orthorhombic Mo3WS8 [Imm2], (010) biaxial strain, ε = +1.5% by PBE+D3(BJ) => maximum first-shell Mo–neighbour separation r_max 2.418 angstrom, strain component in the direction normal to (010) -0.488 %
Ti3MoSi3Ge [Pm], +3% biaxial strain in the (001) plane by PBE => maximum first-shell Mo–neighbour separation r_max 2.834 angstrom, strain component in the direction normal to (001) -3.104 %
orthorhombic WMo3S6Se2 [Pmm2] by r2SCAN+D3(BJ) => maximum first-shell Mo–neighbour separation r_max 2.520 angstrom
monoclinic Ta5MoC6 [C2/m], at p = 10 GPa by PBEsol => maximum first-shell Mo–neighbour separation r_max 2.193 angstrom, dilatation ΔV/V -2.701 %
orthorhombic MoW3S8 [Imm2], (010) biaxial strain, ε = -1% by PBE+D3(BJ) => maximum first-shell Mo–neighbour separation r_max 2.399 angstrom, strain component in the direction normal to (010) 0.341 %
orthorhombic MoPtNiAl3 [Amm2], ε_[100] = +1.2%, uniaxial by r2SCAN => maximum first-shell Mo–neighbour separation r_max 2.948 angstrom, mean transverse normal strain -0.431 %
monoclinic W2MoSi6 [C2/m], (001) biaxial strain, ε = -0.75% by PBEsol => maximum first-shell Mo–neighbour separation r_max 2.604 angstrom, strain component in the direction normal to (001) 0.370 %
Mo3Mn3IrPt [Pm], +1.5% biaxial strain in the (001) plane by LDA => maximum first-shell Mo–neighbour separation r_max 2.942 angstrom, strain component in the direction normal to (001) -1.296 %
monoclinic WMoGeSi3 [Cm], (001) biaxial strain, ε = +1% by PBEsol => maximum first-shell Mo–neighbour separation r_max 2.691 angstrom, strain component in the direction normal to (001) -0.469 %
monoclinic W3Mo2C5 [Cm], (100) biaxial strain, ε = -0.75% by PBEsol => maximum first-shell Mo–neighbour separation r_max 2.199 angstrom, strain component in the direction normal to (100) 0.451 %
W4Mo3N7 [P-6m2], +2.4% biaxial strain in the (11-20) plane by r2SCAN (remark: doubtful) => maximum first-shell Mo–neighbour separation r_max 2.336 angstrom
orthorhombic ZrMoSiGe [Pmmm] by r2SCAN => maximum first-shell Mo–neighbour separation r_max 3.082 angstrom
WMo [Ama2], +3.6% biaxial strain in the (010) plane by PBEsol => maximum first-shell Mo–neighbour separation r_max 3.183 angstrom, strain component in the direction normal to (010) -3.180 %
monoclinic Zr3NbMo2N6 [Cm], (010) biaxial strain, ε = -0.5% by r2SCAN => maximum first-shell Mo–neighbour separation r_max 2.367 angstrom, strain component in the direction normal to (010) 0.302 %
WMo3N4 [C2/m], +1.2% biaxial strain in the (100) plane by r2SCAN => maximum first-shell Mo–neighbour separation r_max 2.240 angstrom, strain component in the direction normal to (100) -0.696 %
orthorhombic MoRuN2 [Cmc2_1] by PBE => maximum first-shell Mo–neighbour separation r_max 2.290 angstrom